Simulation summary

Formula	Theory	Remark	Optical dielectric constant	Static relative permittivity
a-(SnO2)0.733(SiO2)0.22(Ga2O3)0.047	r2SCAN+rVV10	a learned potential made the glass	3.68	12.3
a-(Al2O3)0.37(HfO2)0.438(ZrO2)0.192	r2SCAN+rVV10	a learned potential made the glass	3.62	15.5
a-(TiO2)0.743(Nb2O5)0.138(La2O3)0.06(ZrO2)0.06	r2SCAN+rVV10	a learned potential made the glass	5.20	28.4
a-(SiO2)0.726(K2O)0.191(B2O3)0.083	r2SCAN+rVV10	a learned potential made the glass	2.14	5.55
a-Ge17Se55S28 (at.%)	r2SCAN+rVV10	a learned potential made the glass	5.72	7.04
a-Ge15P12Se73 (at.%)	r2SCAN+rVV10	a learned potential made the glass	7.09	10.1
a-B28C72 (at.%, density 2.901 g/cm³)	r2SCAN+rVV10	a learned potential made the glass	13.3	18.3
amorphous Ga30Ge30W20Zn20 oxide	r2SCAN+rVV10	a learned potential made the glass	3.34	8.95
amorphous Si55B36Zr9 oxide	r2SCAN+rVV10	a learned potential made the glass	2.27	4.24
a-(TiO2)0.684(La2O3)0.316	r2SCAN+rVV10	a learned potential made the glass	4.64	27.3
a-As47Te53 (at.%)	r2SCAN+rVV10	a learned potential made the glass	16.4	28.7
a-(HfO2)0.646(Al2O3)0.116(Nb2O5)0.104(ZrO2)0.134	r2SCAN+rVV10	a learned potential made the glass	4.31	18.2
a-Ge25Te12Se63 (at.%)	r2SCAN+rVV10	a learned potential made the glass	6.74	9.77
amorphous Si61La30B9 oxide	r2SCAN+rVV10	a learned potential made the glass	2.85	9.66
a-(HfO2)0.684(La2O3)0.243(Al2O3)0.072	r2SCAN+rVV10	a learned potential made the glass	4.09	21.2
amorphous Nb57Ti43 oxide	r2SCAN+rVV10	a learned potential made the glass	4.91	26.3
amorphous Ge5Se85Te10	r2SCAN+rVV10	a learned potential made the glass	8.22	11.9
a-(SiO2)0.525(Al2O3)0.25(ZrO2)0.225	r2SCAN+rVV10	a learned potential made the glass	2.76	7.37
a-(La2O3)0.667(Al2O3)0.135(ZrO2)0.108(HfO2)0.09	r2SCAN+rVV10	a learned potential made the glass	4.14	26.6
a-Ge26Se57S17 (at.%)	r2SCAN+rVV10	a learned potential made the glass	5.88	7.73
a-(HfO2)0.817(Nb2O5)0.148(Bi2O3)0.036	r2SCAN+rVV10	a learned potential made the glass	4.48	21.4
a-Si0.78B0.22O1.025N0.577	r2SCAN+rVV10	a learned potential made the glass	2.75	5.15
a-(Ta2O5)0.527(SiO2)0.321(PbO)0.153	r2SCAN+rVV10	a learned potential made the glass	3.79	15.7
amorphous Si79Al21 oxynitride with 51% N	r2SCAN+rVV10	a learned potential made the glass	3.25	6.96
glassy silicon aluminum boron oxynitride (Al/(Si+Al+B) = 0.17, B/(Si+Al+B) = 0.17, N/(N+O) = 0.54)	r2SCAN+rVV10	a learned potential made the glass	3.23	6.80
a-(SiO2)0.85(CaO)0.15	r2SCAN+rVV10	a learned potential made the glass	2.29	5.49
a-(Al2O3)0.192(SiO2)0.385(MgO)0.333(P2O5)0.09	r2SCAN+rVV10	a learned potential made the glass	2.51	6.49
amorphous In61Zn28Sn11 oxide	r2SCAN+rVV10	a learned potential made the glass	4.55	16.6
amorphous Si54K30P16 oxide	r2SCAN+rVV10	a learned potential made the glass	2.17	5.60
a-(HfO2)0.784(Lu2O3)0.136(ZrO2)0.08	r2SCAN+rVV10	a learned potential made the glass	4.28	18.9
a-(HfO2)0.32(TeO2)0.68	r2SCAN+rVV10	a learned potential made the glass	4.28	18.5
a-Ge25Se70S5 (at.%)	r2SCAN+rVV10	a learned potential made the glass	5.87	7.57